compound & case & theory & remark & transition level above valence band of amorphous Si3N4 (+1/-1) [eV] & transition level below conduction band of amorphous Si3N4 (+1/-1) [eV] & transition level above valence band of amorphous SiO2 (+1/-1) [eV] & transition level below conduction band of amorphous SiO2 (+1/-1) [eV] \\
\hline
extra B atom at an interstitial site near the SiO2/Si3N4 interface & 1.1 Å into the amorphous Si3N4 from interface 2, bonded to 1 N + 2 O at charge +3, bonded to 1 N + 1 O + 1 Si at charge -1 & hybrid DFT (HSE06) & one site in one model; includes a wider rearrangement of the stack; not converged with the cell's size; this method missed its lab check & 1.96 & 2.49 & 4.29 & 3.18 \\